[hybrid DFT (HSE06)] a Si dangling bond (backed by three O) near the interface of SiO2 on Si0.5Ge0.5(001) strained to Si, 3.2 Å into the amorphous SiO2 from interface 2 (remark: one site in one model; this method missed its lab check): a_iso (29Si, atom with the most spin, q = 0) = -1135.4 MHz
[ωB97M-V/SMD//B3LYP-D4 with 12 explicit outer waters] the aqueous equilibrium [SbF3(OH)]⁻ + H2O ⇌ [SbF3(OH)2]²⁻ + H⁺ (remark: this method missed its lab check; the method's mean absolute error on like measurements is 1.6 log units): acid ionization constant (pK_a) at 25 °C = 8.5, standard-state reaction Gibbs free energy (25 °C) = 48.6 kJ/mol